With RPBE//rev-vdW-DF2, we obtain for the reaction Al(CH3CH(CH2)CH3)3(g) + Ru(EtCp)2(g) → RuAl(s) + 2 cyclo[C(CHCH3)CHCHCHCH](g) + 3/2 CH3CH(CH3)CH3(g) + 3/2 CH3C(CH2)CH3(g) + H2(g) (remark: this method missed its lab check, putting depositions too far uphill) a ΔE_elec of reaction of 0.22 eV, a free energy change of the reaction at 200 °C, 1 bar of each gas of -3.21 eV, a free energy change of the reaction at 300 °C, 1 bar of each gas of -3.84 eV and a free energy change of the reaction at 400 °C, 1 bar of each gas of -4.47 eV. With r2SCAN+rVV10//rev-vdW-DF2, we obtain for the reaction Rh(MeCp)(chd)(g) + 33/2 H2(g) → Rh(s) + 12 CH4(g) (chd: 1,3-cyclohexadiene) (remark: this method missed its lab check, putting depositions too far uphill) a ΔE_elec of reaction of -14.68 eV, a free energy change of the reaction at 200 °C, 1 bar of each gas of -9.85 eV, a free energy change of the reaction at 300 °C, 1 bar of each gas of -9.35 eV and a free energy change of the reaction at 400 °C, 1 bar of each gas of -8.79 eV. Calculations on the reaction Mo(acac)3(g) + 9/4 Zn(C2H5)2(g) → Mo(s) + 9/4 Zn(g) + 9/4 CHCCCH(g) + 9/2 C2H4(g) + 6 CO(g) + 21/2 H2(g) (acac: acetylacetonate) with RPBE//rev-vdW-DF2 (remark: this method missed its lab check, putting depositions too far uphill) yield a ΔE_elec of reaction of 22.34 eV, a free energy change of the reaction at 200 °C, 1 bar of each gas of 4.56 eV, a free energy change of the reaction at 300 °C, 1 bar of each gas of 1.47 eV and a free energy change of the reaction at 400 °C, 1 bar of each gas of -1.62 eV. With optB88-vdW//rev-vdW-DF2, we obtain for the reaction IrCp(CO)2(g) + 29/2 H2O2(g) → Ir(s) + 7 CO2(g) + 17 H2O(g) (remark: this method missed its lab check, putting depositions too far uphill) a ΔE_elec of reaction of -46.25 eV, a free energy change of the reaction at 200 °C, 1 bar of each gas of -51.73 eV, a free energy change of the reaction at 300 °C, 1 bar of each gas of -52.83 eV and a free energy change of the reaction at 400 °C, 1 bar of each gas of -53.89 eV. With optB88-vdW//rev-vdW-DF2, we obtain for the reaction Ru(C2H5)Cp(CO)2(g) + 2 CH3OH(g) → Ru(s) + 7/2 C2H4(g) + 2 HCHO(g) + 2 CO(g) (remark: this method missed its lab check, putting depositions too far uphill) a ΔE_elec of reaction of 4.64 eV, a free energy change of the reaction at 200 °C, 1 bar of each gas of 0.85 eV, a free energy change of the reaction at 300 °C, 1 bar of each gas of 0.16 eV and a free energy change of the reaction at 400 °C, 1 bar of each gas of -0.51 eV. With optB88-vdW//rev-vdW-DF2, we obtain for the reaction Co(CO)3(NO)(g) + 2/3 Si3H8(g) → CoSi2(s) + 3 CO(g) + 1/6 H2(g) + NH3(g) + H2O(g) (remark: this method missed its lab check, putting depositions too far uphill) a ΔE_elec of reaction of -1.94 eV, a free energy change of the reaction at 200 °C, 1 bar of each gas of -3.76 eV, a free energy change of the reaction at 300 °C, 1 bar of each gas of -4.18 eV and a free energy change of the reaction at 400 °C, 1 bar of each gas of -4.59 eV. With optB88-vdW//rev-vdW-DF2, we obtain for the gas-to-solid reaction forming one TiSi2(s) from TiI4(g) and 2 Si2H6(g), with 2 SiI2(g) and 6 H2(g) as by-products (remark: this method missed its lab check, putting depositions too far uphill) a ΔE_elec of reaction of 2.54 eV, a free energy change of the reaction at 200 °C, 1 bar of each gas of -0.46 eV, a free energy change of the reaction at 300 °C, 1 bar of each gas of -1.02 eV and a free energy change of the reaction at 400 °C, 1 bar of each gas of -1.58 eV. Calculations on the reaction 5 MoF6(g) + 13 SiH3CH3(g) → Mo5Si3(s) + 10 SiF3CH3(g) + 39/2 H2(g) + 3 CH3(g) with RPBE//rev-vdW-DF2 (remark: this method missed its lab check, putting depositions too far uphill) yield a ΔE_elec of reaction of -28.23 eV, a free energy change of the reaction at 200 °C, 1 bar of each gas of -36.68 eV, a free energy change of the reaction at 300 °C, 1 bar of each gas of -38.26 eV and a free energy change of the reaction at 400 °C, 1 bar of each gas of -39.88 eV. With RPBE//rev-vdW-DF2, we obtain for the reaction MoCl4(g) + 3 SiH4(g) → MoSi2(s) + SiCl4(g) + 6 H2(g) (remark: this method missed its lab check, putting depositions too far uphill) a ΔE_elec of reaction of -3.46 eV, a free energy change of the reaction at 200 °C, 1 bar of each gas of -4.74 eV, a free energy change of the reaction at 300 °C, 1 bar of each gas of -4.98 eV and a free energy change of the reaction at 400 °C, 1 bar of each gas of -5.23 eV. Calculations on the reaction Ir(acac)(CO)2(g) + [Al(N(CH3)2)3]2(g) → IrAl(s) + Al(N(CH3)2)2(acac)(g) + 2 HN(CH3)2(g) + 2 CH3NCH2(g) + 2 CO(g) (acac: acetylacetonate) with r2SCAN+rVV10//rev-vdW-DF2 (remark: this method missed its lab check, putting depositions too far uphill) yield a ΔE_elec of reaction of 2.87 eV, a free energy change of the reaction at 200 °C, 1 bar of each gas of -1.43 eV, a free energy change of the reaction at 300 °C, 1 bar of each gas of -2.24 eV and a free energy change of the reaction at 400 °C, 1 bar of each gas of -3.05 eV. With RPBE//rev-vdW-DF2, we obtain for the reaction NbI5(g) + 2 SiCl4(g) + 13/2 H2(g) → NbSi2(s) + 8 HCl(g) + 5 HI(g) (remark: this method missed its lab check, putting depositions too far uphill) a ΔE_elec of reaction of 6.96 eV, a free energy change of the reaction at 200 °C, 1 bar of each gas of 4.14 eV, a free energy change of the reaction at 300 °C, 1 bar of each gas of 3.57 eV and a free energy change of the reaction at 400 °C, 1 bar of each gas of 3.02 eV. With optB88-vdW//rev-vdW-DF2, we obtain for the reaction 1/2 [RuF5]2(g) + 9/2 SiH3Cl(g) → RuSi(s) + 5/4 SiF4(g) + 9/4 SiCl2(g) + 27/4 H2(g) (remark: this method missed its lab check, putting depositions too far uphill) a ΔE_elec of reaction of -7.93 eV, a free energy change of the reaction at 200 °C, 1 bar of each gas of -11.15 eV, a free energy change of the reaction at 300 °C, 1 bar of each gas of -11.74 eV and a free energy change of the reaction at 400 °C, 1 bar of each gas of -12.35 eV. With RPBE//rev-vdW-DF2, we obtain for the reaction Ni(CH2CHCH2)2(g) + 2 SiH3CH3(g) → NiSi2(s) + 2 CH3CHCH2(g) + H2(g) + 2 CH4(g) (remark: this method missed its lab check, putting depositions too far uphill) a ΔE_elec of reaction of -3.29 eV, a free energy change of the reaction at 200 °C, 1 bar of each gas of -4.20 eV, a free energy change of the reaction at 300 °C, 1 bar of each gas of -4.43 eV and a free energy change of the reaction at 400 °C, 1 bar of each gas of -4.66 eV. Calculations on the reaction 1/2 [Cu(Me-amd)]2(g) + [AlCl3]2(g) + 5/2 H2(g) → CuAl2(s) + CH3CHNCH3(g) + HCN(g) + 6 HCl(g) (Me-amd: N,N'-dimethylacetamidinate) with r2SCAN+rVV10//rev-vdW-DF2 (remark: this method missed its lab check, putting depositions too far uphill) yield a ΔE_elec of reaction of 8.68 eV, a free energy change of the reaction at 200 °C, 1 bar of each gas of 5.45 eV, a free energy change of the reaction at 300 °C, 1 bar of each gas of 4.83 eV and a free energy change of the reaction at 400 °C, 1 bar of each gas of 4.22 eV. Calculations on the reaction 3/2 [RhCl(PF3)2]2(g) + 11/4 Si2H6(g) → Rh3Si4(s) + 6 PF3(g) + 3/2 SiCl2(g) + 33/4 H2(g) with r2SCAN+rVV10//rev-vdW-DF2 (remark: this method missed its lab check, putting depositions too far uphill) yield a ΔE_elec of reaction of -1.22 eV, a free energy change of the reaction at 200 °C, 1 bar of each gas of -9.20 eV, a free energy change of the reaction at 300 °C, 1 bar of each gas of -10.69 eV and a free energy change of the reaction at 400 °C, 1 bar of each gas of -12.17 eV. With RPBE//rev-vdW-DF2, we obtain for the reaction 2 Ru(C6H6)(chd)(g) + 6 SiH3Cl(g) → Ru2Si3(s) + 2 C6H6(g) + 3 SiCl2(g) + 6 C2H2(g) + 11 H2(g) (chd: 1,3-cyclohexadiene) (remark: this method missed its lab check, putting depositions too far uphill) a ΔE_elec of reaction of 11.41 eV, a free energy change of the reaction at 200 °C, 1 bar of each gas of 0.69 eV, a free energy change of the reaction at 300 °C, 1 bar of each gas of -1.25 eV and a free energy change of the reaction at 400 °C, 1 bar of each gas of -3.21 eV. Calculations on the reaction 3 Ni2Si(s) + Ni(PF3)4(g) → 1/3 Ni5P4(s) + 8/3 Ni2P(s) + 3 SiF4(g) with rev-vdW-DF2 (remark: this method missed its lab check, putting depositions too far uphill) yield a ΔE_elec of reaction of -8.60 eV, a free energy change of the reaction at 200 °C, 1 bar of each gas of -9.96 eV, a free energy change of the reaction at 300 °C, 1 bar of each gas of -10.21 eV and a free energy change of the reaction at 400 °C, 1 bar of each gas of -10.46 eV. Calculations on the reaction 25 NiSi(s) + Ni(acac)2(g) → 13 Ni2Si(s) + 2 SiO2(s) + 10 SiC(s) + 7 H2(g) (acac: acetylacetonate) with r2SCAN+rVV10//rev-vdW-DF2 (remark: this method missed its lab check, putting depositions too far uphill) yield a ΔE_elec of reaction of -12.26 eV, a free energy change of the reaction at 200 °C, 1 bar of each gas of -16.26 eV, a free energy change of the reaction at 300 °C, 1 bar of each gas of -16.80 eV and a free energy change of the reaction at 400 °C, 1 bar of each gas of -17.32 eV. Calculations on the reaction PtF6(g) + 3 H2(g) → Pt(s) + 6 HF(g) with r2SCAN+rVV10//rev-vdW-DF2 (remark: this method missed its lab check, putting depositions too far uphill) yield a ΔE_elec of reaction of -8.78 eV, a free energy change of the reaction at 200 °C, 1 bar of each gas of -9.91 eV, a free energy change of the reaction at 300 °C, 1 bar of each gas of -10.22 eV and a free energy change of the reaction at 400 °C, 1 bar of each gas of -10.53 eV.